Calculated properties

surface decomposition of SiClF3* to SiClF2* + F* on the Si termination of CoSi2(111)
functional: rev-vdW-DF2
stretched Si-F bond length in the TS geometry (bond breaking): 1.71 angstrom
rigid-slab imaginary frequency at the first-order saddle point, given as a positive number: 146 cm-1
transition-state net Bader charge of the adsorbate: -0.37 e
ZPE(TS) − ZPE(reactant state): -0.04 eV

surface reaction SiF2I2(a) → SiFI2(a) + F(a) on the Si termination of hexagonal MoSi2(10-11)
functional: rev-vdW-DF2
stretched Si-F bond length in the TS geometry (bond breaking): 1.81 angstrom
rigid-slab imaginary frequency at the first-order saddle point, given as a positive number: 65 cm-1
transition-state net Bader charge of the adsorbate: -0.49 e
ZPE(TS) − ZPE(reactant state): -0.04 eV

dissociation of adsorbed SiF3N(CH3)2 into adsorbed SiF2N(CH3)2 and F on the Co/Si-terminated CoSi(100) surface
functional: rev-vdW-DF2
stretched Si-F bond length in the TS geometry (bond breaking): 1.72 angstrom
rigid-slab imaginary frequency at the first-order saddle point, given as a positive number: 34 cm-1
transition-state net Bader charge of the adsorbate: -0.32 e
ZPE(TS) − ZPE(reactant state): -0.03 eV

SiCl2F2* dissociation to SiCl2F* + F* over the Ru/Si-terminated CsCl-type RuSi(110) slab
functional: rev-vdW-DF2
remark: DFT didn't follow the whole path
stretched Si-F bond length in the TS geometry (bond breaking): 2.13 angstrom
rigid-slab imaginary frequency at the first-order saddle point, given as a positive number: 107 cm-1
transition-state net Bader charge of the adsorbate: -0.65 e
ZPE(TS) − ZPE(reactant state): -0.05 eV